Formula  Symmetry  Case  Method  Remark  Vertical photoionization energy (electron release from charge -2) [eV]
HfZrO4  Pc  nearest-neighbor V_O–V_O pair, on the O site with 2 Hf + 1 Zr neighbours at a mean 2.11 Å and the O site with 2 Hf + 2 Zr neighbours at a mean 2.19 Å, net spin 1 μB at charge -1 and 0 μB at charge -2, in a metastable form at charge -1  r2SCAN  one charge is never the lowest (negative U); such energies were too low in their lab check  1.10